clean (0001) surface of ruthenium, reaction Ru(PhEt)(Et-chd) → Ru(PhEt)* + Et-chd* (Ru(PhEt)(Et-chd) = (1-ethyl-1,4-cyclohexadiene)(ethylbenzene)ruthenium) at a full inhibitor layer of (dimethylamino)trimethylsilane (bound by SiMe3(NMe2) → SiC5H14N* + ½ H2; 1.9 per nm²), less one molecule per cell,, 1.57 nm² cell / r²SCAN+rVV10 (remark: not checked against measurements; the inhibitors move aside, over an unknown barrier) / reaction energy before product desorption, relative to the separated reactants: -1.78 eV
gas-phase dissociative ionization e⁻ + SeCl(OMe) → SeCl⁺ + OCH3 + 2 e⁻ / CCSD(T)//ωB97X-D3(BJ) (remark: not checked against measurements) / Eth (thermochemical, 0 K): 11.73 eV
adsorbed atomic Cl on Al-terminated RuAl(100) precovered with 20.5 × 10¹⁴ O atoms/cm², 1.07 nm² cell / rev-vdW-DF2 (remark: the surface itself rearranges; the layer rearranges into a lower form than its reference; may include a further rebuilding of the surface) / minimum adsorbate–surface Cl–Al distance: 2.23 Å
S at the symmetric Σ11 (113)[1-10] tilt GB in face-centered cubic Cu, 1.18 solute atoms per nm² / PBEsol (remark: the same calculation in r2SCAN missed its lab check) / strongest-binding-site segregation energy, relative to the most stable site in bulk Cu (negative if bound): -0.35 eV